formula  space group  case  functional  remark  E_form [eV]
orthorhombic Sc2ZrCoCu2Al3  Amm2, No. 38  point defect V_Sc[0], supercell size: 36 atoms, reference: pure elements  PET-MAD-S 1.6 (machine-learned potential)  -  3.8
monoclinic Pd5Ag2Bi  C2/m, No. 12  point defect Pd_Bi[0], supercell size: 32 atoms, reference: pure elements  DFT (r2SCAN)  -  1.0
Ru2PtAg  Cm  neutral Ru-on-Pt antisite, 36-atom cell, from the pure elements  DFT (r2SCAN)  -  0.6
triclinic Ga5AlP2Sb4  P1, No. 1  point defect V_Ga[0] (site 1 of 3), supercell size: 24 atoms, reference: pure elements  DFT (PBEsol)  -  2.2
IrNiSe4  C2/m  neutral Ir vacancy, 36-atom cell, from the pure elements  r²SCAN+rVV10  doubtful: the cell, or its vacuum, may be too small for this result  1.9
trigonal FrAgGeF6  P312, No. 149  point defect Ag_i[0], supercell size: 27 atoms, reference: pure elements  DFT (PBEsol)  -  2.3
orthorhombic MoNi2Si3  Pmc21, No. 26  point defect Ni_Si[0] (9-fold site), supercell size: 24 atoms, reference: pure elements  PET-OMat-S (machine-learned potential)  -  2.0
TiNb2Ge6  C222  neutral Nb vacancy, 36-atom cell, from the pure elements  DFT-LDA  doubtful: it includes the strain energy of another functional's geometry  3.3
triclinic TaSn2S4Se2  P1, No. 1  point defect V_Se[0] (next to 1 Sn and 2 Ta), supercell size: 36 atoms, reference: pure elements  rVV10  -  1.4
La3Ir3Ga2  P21/m  neutral Ir vacancy (8-fold site), 32-atom cell, from the pure elements  DFT (r2SCAN)  -  1.4
triclinic MgSnSb  P1, No. 1  point defect V_Mg[0] (site 1 of 2), supercell size: 24 atoms, reference: pure elements  DFT-LDA  doubtful: it includes the strain energy of another functional's geometry  1.9
monoclinic Ga3Al3PAs5  Pm, No. 6  point defect Al_i[0], supercell size: 24 atoms, reference: pure elements  DFT (PBEsol)  doubtful  2.4
trigonal ordered Mg0.375Cd0.125Zn0.5S  P3m1, No. 156  point defect Cd_Zn[0] (site 4 of 4), supercell size: 64 atoms, reference: pure elements  r²SCAN+D4  doubtful: it includes the strain energy of another functional's geometry  0.3
tetragonal FeGaAl  I4mm, No. 107  point defect V_Fe[0], supercell size: 27 atoms, reference: pure elements  AM05  doubtful: it includes the strain energy of another functional's geometry  1.5
orthorhombic Pt6AuCu5  Immm, No. 71  point defect V_Cu[0] (site 2 of 3), supercell size: 36 atoms, reference: pure elements  MACE-MPA-0 (machine-learned potential)  -  1.4
In6ReO12  R-3  neutral H interstitial, 38-atom cell, from the pure elements  DFT (r2SCAN)  -  0.0
SrIrCuZn  R3m  neutral Sr vacancy, 32-atom cell, from the pure elements  DFT (r2SCAN)  -  3.2
trigonal SrZn2F6  P-31m, No. 162  point defect V_F[0], supercell size: 27 atoms, reference: pure elements  DFT (PBEsol)  -  5.5
trigonal TiMoSe3Te  P3m1, No. 156  point defect Te_Ti[0], supercell size: 24 atoms, reference: pure elements  rVV10  -  4.1
Mg6AuBi2  P-62m  neutral Bi-on-Mg antisite (10-fold site), 27-atom cell, from the pure elements  hybrid DFT (HSE06)  doubtful: it includes the strain energy of another functional's geometry  1.4
tetragonal MnPt8  I4/mmm, No. 139  point defect V_Pt[0] (next to 2 Mn and 10 Pt), supercell size: 27 atoms, chemical potential limit: Mn-rich  DFT (r2SCAN)  -  0.7
rhombohedral Zn3Al2O6  R3m, No. 160  point defect V_Zn[0] (site 2 of 3), supercell size: 44 atoms, reference: pure elements  MACE-MPA-0 (machine-learned potential)  -  4.7
Mg3Zn8Sn  P3m1  neutral Mg-on-Zn antisite (site 2 of 4), 36-atom cell, from the pure elements  DFT (PBEsol)  -  0.1
Sn3Ge3Si8  P1  neutral Sn interstitial, 42-atom cell, from the pure elements  hybrid DFT (HSE06)  doubtful: it includes the strain energy of another functional's geometry  3.8
triclinic InGa6As4Sb3  P1, No. 1  point defect V_As[0] (site 4 of 4), supercell size: 28 atoms, reference: pure elements  DFT (PBEsol)  doubtful  2.2
rhombohedral Ga3Al4P4As3  R3m, No. 160  point defect As_Ga[0] (site 1 of 3), supercell size: 42 atoms, reference: pure elements  r²SCAN+D3(BJ)-ATM  -  2.7
hexagonal Sc3C2Sb  P63/mmc, No. 194  point defect Sb_Sc[0] (3-fold site), supercell size: 36 atoms, reference: pure elements  PET-OMat-S (machine-learned potential)  -  2.3
tetragonal YBiO2F2  P-4m2, No. 115  point defect Y_Bi[0], supercell size: 24 atoms, reference: pure elements  DFT (r2SCAN)  -  -7.0
tetragonal CaLa2Zn  P4/mmm, No. 123  point defect N_i[0], supercell size: 32 atoms, reference: pure elements  DFT (r2SCAN)  -  -2.8
GaAlS3  R32  neutral Al interstitial, 70-atom cell, from the pure elements  hybrid DFT (HSE06)  doubtful: it includes the strain energy of another functional's geometry  1.8
rhombohedral Zr2RuZn3  R-3m, No. 166  point defect Zr_Ru[0], supercell size: 24 atoms, reference: pure elements  DFT (r2SCAN)  -  1.1
NbMoS2Se2  P-6m2  neutral Se-on-Mo antisite, 24-atom cell, from the pure elements  DFT (r2SCAN)  doubtful: it includes the strain energy of another functional's geometry  5.2